PBE+D3 predicts that Zn2AsBr (R3m) has a ΔE_f of -0.4 eV atom⁻¹.
r2SCAN meta-GGA predicts that lithium barium fluoride (LiBaF3) (#221) has a ΔE_f of -3.8 eV atom⁻¹.
DFT (PBEsol) predicts that Ti2NiSn intermetallic (#40) (remark: doubtful: it includes the strain energy of another functional's geometry) has a ΔE_f of -0.3 eV atom⁻¹.
MACE-MPA-0+D3(BJ) (machine-learned potential) predicts that thortveitite-type magnesium pyroarsenate has a ΔE_f of -2.1 eV atom⁻¹.
r2SCAN meta-GGA gives AgBiTa4O12 (P-1) (remark: doubtful: it includes the strain energy of another functional's geometry) a ΔE_f of -2.5 eV atom⁻¹.
MACE-MPA-0 (machine-learned potential) gives ordered AlSe0.25S0.75 (#164) (P-3m1 order with 17% unlike pairs) (remark: doubtful: it includes the strain energy of another functional's geometry) a ΔE_f of -0.8 eV atom⁻¹.
MACE-MPA-0 (machine-learned potential) predicts that MnFePtPd9 intermetallic (#156) has a ΔE_f of -0.1 eV atom⁻¹.
PET-OMAD-S (machine-learned potential) gives Ba3Zr2S4Te3 (#107) a ΔE_f of -1.5 eV atom⁻¹.